Computed values

1. SnZrHfSe6 [P3m1], Bi-on-Se substitution (BiSe) (site 6 of 6), substituted fraction x = 1/24: hybrid DFT (HSE06) (remark: doubtful) net spin moment of the cell 0.000 μB, largest spin moment on one atom 0.000 μB
2. Ge2As2Te5 [P-3m1], neutral Te-site vacancy (VTe) (next to 3 As), 36 atoms/cell: DFT-PBE (remark: doubtful: the moment doesn't fit the electron count, so bands are partly filled on this k-mesh) net spin moment of the cell 1.556 μB, largest spin moment on one atom 0.315 μB
3. Ag2O [P42/nnm], Pt-on-Ag substitution (PtAg), doped at 1 in 16, biaxially strained by -0.8% in the (001) plane: DFT-PBEsol calculated gap between filled and empty levels 0.000 eV
4. InSb(110) slab, film 9.1 angstroms in thickness: DFT (LDA) mean distance to the nearest neighbour 2.788 Å, distance between the film's outermost nuclei 7.480 Å, shortest distance between two atoms 2.776 Å
5. CdO(001) slab [Fm-3m], film 21.5 angstroms in thickness: DFT-PBE mean distance to the nearest neighbour 2.387 Å, distance between the film's outermost nuclei 19.14 Å, shortest distance between two atoms 2.378 Å
6. Ni5Fe3 [P2/m]: LDA (VWN) density of states within about 0.4 eV of the Fermi level 1.183 states/eV per atom, spin polarisation near the Fermi level -32.12 %, largest spin moment on one atom 2.379 μB
7. MnCrSe2(10-10) slab [P-3m1], film 6.6 angstroms in thickness: DFT-PBE (remark: not the ground state) work function 4.63 eV
8. AlGaIn5N7 [Cm], C-on-N substitution (CN) (site 2 of 7), substituted fraction x = 1/21: r2SCAN+D3(BJ)-ATM (remark: doubtful: it includes the strain energy of another functional's geometry) substitution energy 3.22 eV
9. Al3Ru2 [I4/mmm], In-on-Al substitution (InAl) (next to 9 Al and 5 Ru), substituted fraction x = 1/27: DFT-PBE density of states within about 0.4 eV of the Fermi level 0.335 states/eV per atom
10. CuAl2-type Ta2Ni [I4/mcm], (101) surface, 9.4 Å film: DFT (LDA) mean distance to the nearest neighbour 2.494 Å, distance between the film's outermost nuclei 7.827 Å, shortest distance between two atoms 2.384 Å
11. BiSb3Se2Te4 [Cm]: PBE0@PBE (remark: doubtful: the step to a band edge, which was taken from another method's bands, may not hold here) calculated smallest direct gap 0.261 eV
12. NiSi [Pmmn]: DFT-PBE (remark: doubtful: it includes the strain energy of another functional's geometry) formation energy -0.44 eV per atom; vs experiment: NiSi (Pnma): formation enthalpy = -20.6 kcal/mol (298 K)
13. hexagonal Na3Sb, Mg-on-Na substitution (MgNa) (11-fold site), substituted fraction x = 1/18: PW91 substitution energy 1.06 eV
14. 6R-CaSi2 [R-3m], Sr substituting for Ca, 1 in 8: DFT-PBE density of states within about 0.4 eV of the Fermi level 0.179 states/eV per atom
15. WTaS4 [P-6m2], Nb-on-Ta substitution (NbTa), substituted fraction x = 1/4: r2SCAN+D3(BJ) density of states within about 0.4 eV of the Fermi level 0.327 states/eV per atom
16. luzonite-type Ga3InP4: DFT-PBEsol energy of mixing from InP and GaP in the F-43m structure 20.88 meV/atom